First-principles data

Calculations on the neutral Zr$_\text{In}$ defect in C2 In1 S1 Zr4 (space group P$\bar{6}$m2) (32-atom supercell) with r2SCAN meta-GGA yield a mean outward shift of the defect site's first shell of neighbours of 0.004 Å and a largest shift of a host atom of 0.039 Å.
Calculations on the neutral V$_\text{Ti}$ defect (14-fold site) in Cr1 Ru4 Ti3 (space group P4/mmm) (32-atom supercell) with DFT (PBEsol) yield a mean outward shift of the defect site's first shell of neighbours of -0.025 Å and a largest shift of a host atom of 0.102 Å.
With r2SCAN+D3(BJ), we obtain for the neutral v$_\text{S}$ defect (site 3 of 4) in S2 Se2 V1 W1 (space group P3m1) (36-atom supercell) a mean outward shift of the defect site's first shell of neighbours of 0.438 Å and a largest shift of a host atom of 1.689 Å.
With r2SCAN meta-GGA, we obtain for the neutral V$_\text{La}$ defect in Al3 Cu2 La1 (space group P6/mmm) (72-atom supercell) a mean outward shift of the defect site's first shell of neighbours of -0.058 Å and a largest shift of a host atom of 0.182 Å.
With r2SCAN meta-GGA, we obtain for the neutral V$_\text{In}$ defect in Cu2 In1 Ir1 Sc4 (space group R$\bar{3}$m) (32-atom supercell) a mean outward shift of the defect site's first shell of neighbours of -0.014 Å and a largest shift of a host atom of 0.172 Å.
With r2SCAN meta-GGA, we obtain for the neutral V$_\text{Al}$ defect (next to 8 Al, 2 Mo, 1 Ta and 1 Ti) in Al8 Mo2 Ta1 Ti1 (space group Imm2) (36-atom supercell) a mean outward shift of the defect site's first shell of neighbours of -0.043 Å and a largest shift of a host atom of 0.224 Å.
Calculations on a neutral Pd vacancy in Nb3Pd2 (space group I4/mmm) (25-atom cell) with r2SCAN meta-GGA yield a mean outward shift of the defect site's first shell of neighbours of -0.015 Å and a largest shift of a host atom of 0.040 Å.
With r2SCAN meta-GGA, we obtain for the neutral Zn$_\text{Mg}$ defect (site 2 of 2) in ordered Mg$_{0.5}$Zn$_{0.5}$O (space group Cmmm) (24-atom supercell) a mean outward shift of the defect site's first shell of neighbours of 0.020 Å and a largest shift of a host atom of 0.023 Å.